DFT results

Within PBEsol, rock-salt CNb is found to have an elastic constant C44 of 171.3 GPa, a Poisson's ratio (Hill average) of 0.227, a longitudinal speed of sound in a polycrystal of 8.759 km/s, a transverse speed of sound in a polycrystal of 5.205 km/s and an elastic Debye temperature of 772.0 K. Experiment gives it a C44 of 150 GPa (rock salt, single crystal), a Poisson's ratio of 0.21 (fcc) and a Debye temperature of 761 K (calorimetric, per gram-atom basis, average or preferred value, low-temperature heat capacity).